Computed values

The (111) surface of Rb2WBr6 (rubidium tungsten bromide) (#225) (6.0 Å thick film) was studied in PBEsol, where its work function equals 4.15 eV.
Pt2Ca2SiGe5 (#38) was studied in PBEsol, where its energy of formation equals -0.63 eV per atom.